| crystal | symmetry | method | remark | top zone-centre optical mode [1/cm] |
|---|---|---|---|---|
| Ga3Al2PAs4 | R3m | GFN1-xTB (tight binding) | without LO-TO splitting | 355 |